Computed values

According to PET-OMat-S (machine-learned potential), InRbGeBr₆ [P312] has a Hill shear modulus of 4.03 GPa, a Young's modulus (Voigt–Reuss–Hill average) of 10.79 GPa, an elastic constant C11 of 22.64 GPa, an elastic constant C12 of 13.49 GPa, an elastic constant C13 of 7.79 GPa and an elastic constant C33 of 10.26 GPa. According to PET-OMat-S (machine-learned potential), SrSn5Te6 [C2/m] has a K_0 of 36 GPa.